First-principles data

monoclinic HfO2, pair made of an In dopant on a Hf site and a Ta dopant on a Hf site, minimum-energy configuration at every charge state by HSE (remark: not checked against measurements) → relaxation volume ΔV_rel of the -1 charge state, Fermi energy at the valence band edge 2.0 Å^3, relaxation volume ΔV_rel of the -1 charge state, Fermi energy at the conduction band edge 1.9 Å^3
4H-SiC, vanadium dopant on a Si site, minimum-energy configuration at every charge state by DD-r²SCAN (remark: not checked against measurements) → V_rel (q = 0) 3.8 Å^3, biaxial strain coefficient of the formation energy, (001) plane, tensile strain positive, charge state q = 0 -126 meV/%, dE_f/dε for uniaxial stress ∥ [100] (ε > 0 in tension, q = 0, min. over orientations) -57 meV/%, rate of change of the formation energy with uniaxial-stress tensile strain along [100], q = 0, highest value over orientations -37 meV/%